Formula & System & Theory & Remark & ΔE_seg (bulk Mo substitutional reference, negative = exothermic segregation) [eV] \\
\hline
Si at the Σ11 (113)[1-10] symmetric tilt grain boundary in bcc Mo & most stable interstitial site, one solute atom per 0.99 nm² & r2SCAN meta-GGA & this method missed its lab check & -0.28 \\